Computed values

Compound; Symmetry; Case; Theory; Remark; Result
C2N2O6S2; C2/c; at 6 GPa; r2SCAN+D3(BJ); without LO-TO splitting; highest zone-center phonon frequency 1744 cm-1
Ga2Ni3Sc; #194; -; GGA-PBEsol; -; volume 13.2 Å³/atom